When KBrO₂F₂ (Cmcm) is calculated with HSE06, the calculated least direct gap is 5.98 eV and the calculated band gap with spin-orbit coupling is 5.96 eV.

When Cd2ZnAsI3 (Pm) is calculated with HSE06, the calculated least direct gap is 1.86 eV, the calculated band gap with spin-orbit coupling is 1.82 eV and the calculated least direct gap with spin-orbit coupling is 1.82 eV.

We ran r²SCAN+rVV10 on Ba3GaAs3 (Pnma) and found that its calculated least direct gap is 0.99 eV.

We ran r²SCAN+rVV10 on C₄H₅N₃O₅ (P1̄) and found that its calculated least direct gap is 2.83 eV.

We ran HSE06 on RbKZnH₄ (Cmcm) and found that its calculated least direct gap is 4.49 eV and its calculated band gap with spin-orbit coupling is 4.30 eV.

When BaMgMoF7 (P21/c) is calculated with HSE06, the calculated least direct gap is 4.60 eV.

We ran HSE06 on TlInO2 (R-3m) and found that its calculated least direct gap is 2.04 eV, its calculated band gap with spin-orbit coupling is 1.22 eV and its calculated least direct gap with spin-orbit coupling is 1.99 eV.

When Ag₂IrF₇ (C2/c) is calculated with HSE06, the calculated least direct gap is 2.57 eV, the calculated band gap with spin-orbit coupling is 2.56 eV and the calculated least direct gap with spin-orbit coupling is 2.59 eV.

We ran HSE06 on C₁₀H₈N₆ (P2₁/c) and found that its calculated least direct gap is 4.18 eV and its calculated band gap with spin-orbit coupling is 3.85 eV.

When B₄PoO₈ (C2/c) is calculated with HSE06, the calculated least direct gap is 5.60 eV, the calculated band gap with spin-orbit coupling is 4.43 eV and the calculated least direct gap with spin-orbit coupling is 4.43 eV.

We ran HSE06 on LaMnF₇ (P2₁/c) and found that its calculated least direct gap is 5.38 eV.

We ran HSE06 on RbCdAsO₄ (R3̄) and found that its calculated least direct gap is 4.25 eV and its calculated band gap with spin-orbit coupling is 4.11 eV.

We ran HSE06 on Na₂GdYO₄ (I4̄m2) and found that its calculated least direct gap is 5.67 eV.

We ran HSE06 on Fr₃K(TeO₃)₂ (P3̄m1) and found that its calculated least direct gap is 4.66 eV, its calculated band gap with spin-orbit coupling is 4.51 eV and its calculated least direct gap with spin-orbit coupling is 4.62 eV.

When ZnSnSbP (I212121) is calculated with HSE06, the calculated least direct gap is 0.52 eV, the calculated band gap with spin-orbit coupling is 0.39 eV and the calculated least direct gap with spin-orbit coupling is 0.39 eV.

We ran HSE06 on MgSO₃ (R3̄) and found that its calculated least direct gap is 6.46 eV and its calculated band gap with spin-orbit coupling is 6.44 eV.

We ran HSE06 on CdMnCr₄Se₈ (F4̄3m) and found that its calculated least direct gap is 1.76 eV.

We ran HSE06 on Nd2H2SeS (P-3m1) (remark: 4f levels left out) and found that its calculated least direct gap is 2.76 eV.

We ran HSE06 on KFeScS₃ (P2₁/m) and found that its calculated least direct gap is 1.72 eV.

When Ge(BF₄)₂ (C2) is calculated with HSE06, the calculated least direct gap is 7.34 eV and the calculated band gap with spin-orbit coupling is 7.28 eV.

When Y₆RhBr₁₀ (P1̄) is calculated with HSE06, the calculated least direct gap is 0.58 eV.

We ran HSE06 on C₁₂H₂₄Cl₂CuN₄O₁₈Sr₂ (P1̄) and found that its calculated least direct gap is 3.70 eV.

When CeRhTe (F4̄3m) is calculated with HSE06, the calculated least direct gap is 1.52 eV.

We ran HSE06 on Pd₂GeO₆ (Pnnm) and found that its calculated least direct gap is 1.98 eV and its calculated band gap with spin-orbit coupling is 1.79 eV.

We ran r²SCAN+rVV10 on C₁₈H₁₂ClN₂O₂Rh (P1̄) and found that its calculated least direct gap is 2.14 eV.

We ran HSE06 on LiUBrF4 (C2/m) and found that its calculated least direct gap is 3.25 eV.

We ran HSE06 on CuAlSnSe4 (Imma) and found that its calculated least direct gap is 0.87 eV, its calculated band gap with spin-orbit coupling is 0.67 eV and its calculated least direct gap with spin-orbit coupling is 0.74 eV. Experiment gives CuAlSnSe4 (tetragonal) a band gap of 1.9 eV.

When CuFe2InSe4 (I-42m) is calculated with HSE06, the calculated least direct gap is 2.08 eV.

When BaSrCaMgSi₂O₈ (P3m1) is calculated with r2SCAN, the calculated least direct gap is 5.77 eV.

We ran HSE06 on Sr2MnAs2 (Cmc21) and found that its calculated least direct gap is 1.88 eV.

We ran HSE06 on Na3SiS3 (P21/c) and found that its calculated least direct gap is 4.08 eV and its calculated band gap with spin-orbit coupling is 3.95 eV.

We ran HSE06 on CeErTe₃ (Cmcm) (remark: 4f levels left out) and found that its calculated least direct gap is 1.11 eV.